MACE-MPA-0 (machine-learned potential) predicts that cubic ZnPtHfMg (No. 216) (-0.75% biaxial strain in the (001) plane) has a volume per atom of 17.2 Å³/atom.
DFT-LDA gives Pt3Zn2Sb (P-3m1) a near-Fermi-level density of states (DOS, window half-width ≈ 0.2 eV) of 0.306 states/eV per atom.
DFT (r2SCAN) gives monoclinic SnLiCsBr4Cl2 (No. 5) (remark: doubtful) a hole eff. mass (directional harmonic avg.) of 3.768 m0.
r2SCAN+SOC gives rhombohedral Ga2Al5P4Bi3 (No. 160) (remark: doubtful: it includes the strain energy of another functional's geometry) a formation energy of -0.25 eV/atom.
DFT (PBEsol) predicts that GaGeSb2 (R-3m) (remark: without LO-TO splitting) has a highest Γ-point phonon frequency of 145 cm⁻¹.
DFT (PBEsol) predicts that trigonal IrAgK2Cl6 (No. 164) (+1% uniaxial strain along [1-100]) has an elastic strain energy of 0.170 meV atom⁻¹ and an axial stress under uniaxial loading (tensile positive) of 0.199 GPa.
DFT (PBEsol) gives rhombohedral GaYF6 (No. 148) a volume per atom of 16.1 Å³/atom.
hybrid DFT (HSE06) predicts that Nb2Ta2CN3 (P3m1) (on the lattice of Nb2Mo2CN3) has a near-Fermi-level density of states (DOS, window half-width ≈ 0.2 eV) of 0.333 states/eV per atom.
HSE12s predicts that tetragonal NiCaC (No. 131) has a compression modulus of 102 GPa.
DFT (r2SCAN) gives BaCa (Pm-3m) (remark: without LO-TO splitting) a highest Γ-point phonon frequency of 126 cm⁻¹.
SCAN predicts that Ti2AgPdGa2 (P-6m2) has a near-Fermi-level density of states (DOS, window half-width ≈ 0.2 eV) of 0.709 states/eV per atom.
revM06 gives trigonal PbH2CdO2Cl2 (No. 156) a volume per atom of 16.8 Å³/atom.
PET-OMat-S (machine-learned potential) predicts that tetragonal SnCdBeSiP4 (No. 82) has a volume per atom of 21.1 Å³/atom.
LDA+U gives monoclinic VNbMgO2F8 (No. 8) a calculated energy band gap of 2.99 eV.
hybrid DFT (HSE06) gives SrBiS2Cl (C2/m) a calculated energy band gap of 2.62 eV.
DFT (r2SCAN) predicts that monoclinic CoZr2Si2 (No. 12) (+0.8% uniaxial strain along [010]) has a volume per atom of 15.9 Å³/atom.